{"compound": "Be₃HgZn₃S₇", "space_group": "R3m", "method": "DFT (PBEsol)", "heat of formation [eV per atom]": -0.77}
{"compound": "Nb3SnTe6", "space_group": "P6322", "method": "MACE-MPA-0 (machine-learned potential)", "heat of formation [eV per atom]": -0.40}